Simulation summary

At the HSE06 level, cubic GaSc<sub>3</sub> (space group Pm-3m, No. 221) shows a compression modulus of 67 GPa.